hexagonal cadmium sulfide (CdS) (P63mc), wurtzite, uniaxial tension along [10-10], all other stress components relaxed
functional: r²SCAN
remark: this method missed its lab check
ideal strength normalized by Young's modulus: 0.195